Calculations on InGaSe2 (space group Pmn21) with LDA yield an energy of formation of -0.5 eV/atom.

Calculations on YRu2P2 (space group I4/mmm) with BEEF-vdW yield an energy of formation of -1.0 eV/atom.

Calculations on RaSrSTe (space group R3m) with PET-MAD-S 1.6 (machine-learned potential) yield a bulk modulus of 39 GPa.

With BEEF-vdW, we obtain for VAu (space group P4/nmm) (remark: doubtful: the cells may be in different spin or electronic states, so their differences needn't come from the stated change; without LO-TO splitting) a top optical phonon of 249 cm-1.

With r2SCAN, we obtain for Sr2Mg2Pd2SnGe3 (space group C2) a density of 5.864 g/cm³, a mean distance to the nearest neighbour of 2.757 Å, a lattice constant a of 6.208 Å, a lattice constant b of 11.34 Å, a lattice constant c of 6.223 Å and a β of the conventional cell of 90.59 °.

With PBEsol, we obtain for TaW2Ru (space group Pm) an energy of formation of 0.0 eV/atom.

Calculations on In4GaP3As2 (space group R3m) (+1.5% uniaxial deformation along [11-20]) with PBEsol yield an energy relative to the unstrained cell of 1.419 meV/atom and a uniaxial stress, positive in tension of 1.198 GPa.

Calculations on BeOsGe (space group I4mm) with PBEsol (remark: without LO-TO splitting) yield a top optical phonon of 483 cm-1.

Calculations on iron monoboride (FeB) (space group Cmcm) with r2SCAN yield a lowest optical phonon at the zone centre (negative if imaginary) of 248.9 cm⁻¹.

With SevenNet-0 (machine-learned potential), we obtain for Cs2KCdF6 (space group C2/m) (remark: without LO-TO splitting) a top optical phonon of 347 cm-1.

With HSE06, we obtain for La3Zn (space group P4/mmm) a density of states within about 0.2 eV of the Fermi level of 1.056 states/eV per atom and a mean Fermi velocity of 3.282 10⁵ m/s.

With PET-OMat-S (machine-learned potential), we obtain for SrCa2Cd (space group P4mm) an energy of formation of -0.2 eV/atom.

With HSE06, we obtain for NaBeBi (space group P63/mmc) an energy of formation of -0.1 eV/atom.

Calculations on MgZn3Zr4Rh4 (space group I4mm) (-2.4% uniaxial deformation along [001]) with optB86b-vdW yield a density of states within about 0.4 eV of the Fermi level of 0.629 states/eV per atom.

Calculations on MgRuGa (space group Pmmm) with LDA yield a lowest optical phonon at the zone centre (negative if imaginary) of 148.9 cm⁻¹.

With r²SCAN+rVV10, we obtain for ScBiO4 (space group C2/c) an energy of formation of -2.2 eV/atom.

Calculations on NbWMo4 (space group P-1) with PBEsol yield a density of states within about 0.4 eV of the Fermi level of 0.528 states/eV per atom.

With PBEsol, we obtain for Cs4SeTe (space group R-3m) an energy of formation of -1.1 eV/atom.

Calculations on LiGeNO (space group R3m) with PET-OMat-S (machine-learned potential) yield a bulk modulus of 96 GPa.

Calculations on CsMgAs (space group C2/m) with PBEsol yield a hole mass (harmonic mean over directions) of 0.305 m_e.

With r2SCAN, we obtain for ReFeNi (space group P3m1) (remark: not the ground state; doubtful; without LO-TO splitting) a top optical phonon of 275 cm-1.

With HLE16, we obtain for NaAgF2 (space group P63/mmc) a mean electron mass of 0.82 m_e.

With RPA@r²SCAN, we obtain for ZrPtNiZn (space group I-4m2) an energy of formation of -0.6 eV/atom.

With DD-r²SCANH, we obtain for Li2HgCl3I (space group P1) a theoretical band gap of 4.9 eV.